{"formula": "zircon-type hafnium(IV) silicate", "case": "antimony substituting for hafnium, overall spin moment 0 μB when the defect charge is -3, 1 μB when it is -4", "xc": "HISS", "remark": "one charge is never the lowest (negative U); such barriers missed their lab check, and real ones can be far lower", "classical electron capture barrier at charge -3 from the configuration coordinate diagram [eV]": 0.08, "Marcus barrier for electron capture in charge state -3 [eV]": 0.08}
{"formula": "beta-trisilicon tetranitride", "case": "hafnium substituting for silicon neighboring germanium substituting for silicon, total spin moment of 1 μB in the -1 charge state and 0 μB in the -2 charge state, with a metastable structure in the -1 charge state", "xc": "HISS", "remark": "it has rearranged away from the named sites; one charge is never the lowest (negative U); one vibration describes it poorly; such barriers missed their lab check, and real ones can be far lower", "classical electron capture barrier at charge -1 from the configuration coordinate diagram [eV]": 2.03, "Marcus barrier for electron capture in charge state -1 [eV]": 0.35, "non-radiative hole-capture barrier by Marcus theory, starting from charge state -2 [eV]": 0.66}
{"formula": "c-elemental silicon", "case": "interstitial carbon neighboring indium at a substitutional site, overall spin moment 1 μB when the defect charge is 0, 0 μB when it is -1", "xc": "DD-r²SCAN", "remark": "from an extrapolated curve; such barriers missed their lab check, and real ones can be far lower", "classical barrier for hole capture at charge state -1 (configuration-coordinate diagram) [eV]": 1.07}
{"formula": "α-aluminum(III) oxide", "case": "carbon substituting for oxygen, overall spin moment 2 μB when the defect charge is 0, 1 μB when it is -1", "xc": "DD-r²SCAN", "remark": "such barriers missed their lab check, and real ones can be far lower", "classical electron capture barrier at charge 0 from the configuration coordinate diagram [eV]": 2.34, "Marcus barrier for electron capture in charge state 0 [eV]": 2.29, "non-radiative hole-capture barrier by Marcus theory, starting from charge state -1 [eV]": 1.84}
{"formula": "low quartz (silicon(IV) oxide)", "case": "tin substituting for silicon neighboring aluminum substituting for silicon, total spin moment of 2 μB in the +1 charge state and 1 μB in the 0 charge state, with a metastable structure in the 0 charge state", "xc": "DD-r²SCAN", "remark": "from an extrapolated curve; such barriers missed their lab check, and real ones can be far lower", "classical barrier for hole capture at charge state 0 (configuration-coordinate diagram) [eV]": 0.04}
{"formula": "zinc-blende GeSi", "sg": "#216", "case": "silicon monovacancy neighboring antimony substituting for silicon, ordered alloy, total magnetic moment 1 μB for q = 0 and 2 μB for q = -1", "xc": "HSE06", "remark": "the same atoms are lower as another defect; the spin is unsure; from an extrapolated curve; such barriers missed their lab check, and real ones can be far lower", "classical electron capture barrier at charge 0 from the configuration coordinate diagram [eV]": 0.54, "classical barrier for hole capture at charge state -1 (configuration-coordinate diagram) [eV]": 0.35}
{"formula": "cubic Y2O3", "sg": "Ia-3", "case": "Sn on Y's site, on the Y site with 6 O neighbours at a mean 2.28 Å, net spin 0 μB at charge +1 and 1 μB at charge 0", "xc": "DD-r²SCAN", "remark": "one charge is never the lowest (negative U); the host also self-traps holes; such barriers missed their lab check, and real ones can be far lower", "classical barrier for hole capture at charge state 0 (configuration-coordinate diagram) [eV]": 1.94}
{"formula": "m-zirconium(IV) oxide", "case": "oxygen self-interstitial, overall spin moment 0 μB when the defect charge is +2, 1 μB when it is +1", "xc": "DD-r²SCAN", "remark": "a lower electronic state was found; one charge is never the lowest (negative U); the carrier changes its orbital on the way; the host also self-traps holes; such barriers missed their lab check, and real ones can be far lower", "classical barrier for hole capture at charge state +1 (configuration-coordinate diagram) [eV]": 0.10}
{"formula": "sinoite (disilicon dinitride oxide)", "case": "phosphorus substituting for silicon, overall spin moment 1 μB when the defect charge is 0, 0 μB when it is -1", "xc": "r2SCAN", "remark": "one charge is never the lowest (negative U); it has rearranged away from the named sites; one vibration describes it poorly; such barriers missed their lab check, and real ones can be far lower", "classical electron capture barrier at charge 0 from the configuration coordinate diagram [eV]": 0.00, "Marcus barrier for electron capture in charge state 0 [eV]": 0.00, "classical barrier for hole capture at charge state -1 (configuration-coordinate diagram) [eV]": 0.69, "non-radiative hole-capture barrier by Marcus theory, starting from charge state -1 [eV]": 0.10}
{"formula": "zinc-blende GaAs", "sg": "F-43m", "case": "Ga on As's site next to a vacancy of As, net spin 1 μB at charge -2 and 0 μB at charge -3, in a metastable form at charge -2", "xc": "DD-r²SCAN", "remark": "one charge is never the lowest (negative U); the same atoms are lower as another defect; such barriers missed their lab check, and real ones can be far lower", "classical electron capture barrier at charge -2 from the configuration coordinate diagram [eV]": 0.03, "Marcus barrier for electron capture in charge state -2 [eV]": 0.06}
{"formula": "wurtzite aluminium nitride", "case": "lithium substituting for aluminum, overall spin moment 1 μB when the defect charge is -1, 0 μB when it is -2", "xc": "HISS", "remark": "from an extrapolated curve; such barriers missed their lab check, and real ones can be far lower", "classical barrier for hole capture at charge state -2 (configuration-coordinate diagram) [eV]": 0.58}
{"formula": "red copper oxide", "sg": "#224", "case": "interstitial hydrogen, total spin moment of 0 μB in the +1 charge state and 1 μB in the 0 charge state, with a metastable structure in the 0 charge state", "xc": "HSE06", "remark": "one vibration describes it poorly; from an extrapolated curve; such barriers missed their lab check, and real ones can be far lower", "classical electron capture barrier at charge +1 from the configuration coordinate diagram [eV]": 0.00, "Marcus barrier for electron capture in charge state +1 [eV]": 0.01, "non-radiative hole-capture barrier by Marcus theory, starting from charge state 0 [eV]": 0.12}
{"formula": "beta-gallium sesquioxide", "sg": "#12", "case": "rhodium substituting for gallium, at the Ga site with 6 O neighbors (average distance 2.00 Å), spin moment 1 μB in the +1 charge state and 0 μB in the 0 charge state", "xc": "DD-r²SCAN", "remark": "such barriers missed their lab check, and real ones can be far lower", "classical electron capture barrier at charge +1 from the configuration coordinate diagram [eV]": 2.10, "Marcus barrier for electron capture in charge state +1 [eV]": 2.21}
{"formula": "rhombohedral LaAlO3", "sg": "R-3c", "case": "N on O's site, net spin 1 μB at charge +4 and 0 μB at charge +3", "xc": "HISS", "remark": "it has rearranged away from the named sites; such barriers missed their lab check, and real ones can be far lower", "classical electron capture barrier at charge +4 from the configuration coordinate diagram [eV]": 2.27, "Marcus barrier for electron capture in charge state +4 [eV]": 1.87, "classical barrier for hole capture at charge state +3 (configuration-coordinate diagram) [eV]": 0.06, "non-radiative hole-capture barrier by Marcus theory, starting from charge state +3 [eV]": 0.07}
{"formula": "bixbyite In2O3", "sg": "Ia-3", "case": "N on O's site, net spin 0 μB at charge +5 and 1 μB at charge +4", "xc": "HISS", "remark": "it has rearranged away from the named sites; an unsure charge correction; the same atoms are lower as another defect; from an extrapolated curve; such barriers missed their lab check, and real ones can be far lower", "classical electron capture barrier at charge +5 from the configuration coordinate diagram [eV]": 0.33}
{"formula": "zircon-type ZrSiO4", "case": "phosphorus substituting for silicon, total spin moment of 1 μB in the -2 charge state and 0 μB in the -3 charge state, with a metastable structure in the -3 charge state", "xc": "HISS", "remark": "one charge is never the lowest (negative U); a lower electronic state was found; such barriers missed their lab check, and real ones can be far lower", "classical electron capture barrier at charge -2 from the configuration coordinate diagram [eV]": 0.19, "Marcus barrier for electron capture in charge state -2 [eV]": 0.16}
{"formula": "germanium-I", "case": "gallium at a substitutional site neighboring aluminum at a substitutional site, overall spin moment 1 μB when the defect charge is -1, 0 μB when it is -2", "xc": "HSE06", "remark": "the pair isn't bound at some charges; the carrier changes its orbital on the way; from an extrapolated curve; such barriers missed their lab check, and real ones can be far lower", "classical electron capture barrier at charge -1 from the configuration coordinate diagram [eV]": 0.16, "Marcus barrier for electron capture in charge state -1 [eV]": 0.27, "non-radiative hole-capture barrier by Marcus theory, starting from charge state -2 [eV]": 0.03}
{"formula": "m-hafnium(IV) oxide", "case": "oxygen monovacancy neighboring aluminum substituting for hafnium, O site type: 3 × Hf at mean 2.08 Å, spin polarization 1 μB at q = 0 and 0 μB at q = -1, metastable minimum used for q = -1", "xc": "HISS", "remark": "such barriers missed their lab check, and real ones can be far lower", "classical electron capture barrier at charge 0 from the configuration coordinate diagram [eV]": 0.00, "Marcus barrier for electron capture in charge state 0 [eV]": 0.00}
{"formula": "anatase (titanium(IV) oxide)", "case": "zinc substituting for titanium, overall spin moment 1 μB when the defect charge is -1, 0 μB when it is -2", "xc": "DD-r²SCAN", "remark": "one charge is never the lowest (negative U); such barriers missed their lab check, and real ones can be far lower", "classical electron capture barrier at charge -1 from the configuration coordinate diagram [eV]": 0.26}
{"formula": "wurtzite GaN", "sg": "P63mc", "case": "B on Ga's site next to a vacancy of N, net spin 0 μB at charge +3 and 1 μB at charge +2", "xc": "HSE06", "remark": "one charge is never the lowest (negative U); from an extrapolated curve; such barriers missed their lab check, and real ones can be far lower", "classical electron capture barrier at charge +3 from the configuration coordinate diagram [eV]": 0.47}
{"formula": "rutile tin(IV) oxide", "sg": "#136", "case": "carbon substituting for oxygen, m = 0 μB (q = +4) and 1 μB (q = +3), metastable geometry for q = +4 and +3", "xc": "DD-r²SCAN", "remark": "it has rearranged away from the named sites; one charge is never the lowest (negative U); the same atoms are lower as another defect; an unsure charge correction; such barriers missed their lab check, and real ones can be far lower", "classical barrier for hole capture at charge state +3 (configuration-coordinate diagram) [eV]": 0.18}
{"formula": "alpha-quartz germanium(IV) oxide", "case": "magnesium substituting for germanium, total spin moment of 0 μB in the 0 charge state and 1 μB in the -1 charge state, with a metastable structure in the 0 charge state", "xc": "r2SCAN", "remark": "it has rearranged away from the named sites; a lower electronic state was found; one vibration describes it poorly; such barriers missed their lab check, and real ones can be far lower", "classical barrier for hole capture at charge state -1 (configuration-coordinate diagram) [eV]": 0.00}
{"formula": "zinc-blende boron nitride", "case": "nitrogen-on-boron antisite defect, overall spin moment 1 μB when the defect charge is +1, 0 μB when it is 0", "xc": "HSE06", "remark": "from an extrapolated curve; such barriers missed their lab check, and real ones can be far lower", "classical electron capture barrier at charge +1 from the configuration coordinate diagram [eV]": 1.71, "classical barrier for hole capture at charge state 0 (configuration-coordinate diagram) [eV]": 0.92}
{"formula": "HfZrO4", "sg": "Pc", "case": "C on O's site next to interstitial H, on the O site with 2 Hf + 1 Zr neighbours at a mean 2.11 Å, net spin 1 μB at charge +2 and 0 μB at charge +1, in a metastable form at charge +1", "xc": "HSE06", "remark": "it has rearranged away from the named sites; one charge is never the lowest (negative U); the host also self-traps holes; such barriers missed their lab check, and real ones can be far lower", "classical barrier for hole capture at charge state +1 (configuration-coordinate diagram) [eV]": 0.40, "non-radiative hole-capture barrier by Marcus theory, starting from charge state +1 [eV]": 0.37}